Simulation summary

Ga3Al2As4Sb (space group R3m), +0.8% biaxial strain in the (0001) plane; PBEsol; E(ε) − E(0): 1.289 meV per atom; average in-plane stress (tensile positive): 1.146 GPa
ordered Sn0.25Ge0.625Si0.125 (space group I-42m), -2% biaxial strain in the (001) plane; PET-OMAD-S (machine-learned potential); E(ε) − E(0): 5.286 meV per atom; average in-plane stress (tensile positive): -1.756 GPa